Calculated properties

We ran revPBE on Ta<sub>2</sub>Cu [No. 123] and found that its electronic density of states near the Fermi level (within about 0.2 eV) is 0.635 states/eV per atom and its Fermi velocity averaged over the Fermi surface is 4.425 10⁵ m/s.

When CuGeSSe [No. 6] is calculated with DFT (LDA), the electronic density of states near the Fermi level (within about 0.2 eV) is 0.426 states/eV per atom.

We ran DFT-PBEsol on Pt<sub>2</sub>InSb [No. 31] (using the Pt<sub>2</sub>InAs cell parameters) and found that its electronic density of states near the Fermi level (within about 0.2 eV) is 0.307 states/eV per atom.

When ThOs2Si2 [I4/mmm] (+3% uniaxial strain along [001], other dimensions held) is calculated with DFT (LDA), the electronic density of states near the Fermi level (within about 0.2 eV) is 0.555 states/eV per atom.